First-principles data

When a C atom (bonded to 3 H and C; C-C 1.52 Å; one of 2 alike) of intact adsorbed Hf(NEtMe)4 on OH-terminated amorphous SiO$_2$ (4.1 OH nm⁻²) (θ = 0.69 nm⁻²) is calculated with HSE06 ΔSCF on r²SCAN+rVV10 geometries (remark: not checked against measurements; one small patch, and a learned potential made the glass; the surface is metastable, as it has a lower form; at best metastable, as a reacted form is lower), the ΔBE(C 1s) vs. C bonded to 3 H and 1 C in Hf(NEtMe)4(g) is -0.29 eV.